{"formula": "W segregated at the Σ5 (210)[001] symmetric tilt grain boundary in fcc Cu", "case": "solute coverage of one atom per 0.86 nm²", "xc": "r2SCAN", "remark": "this method missed its lab check", "segregation energy from a substitutional site in bulk Cu (negative if bound) (most stable site) [eV]": -0.32}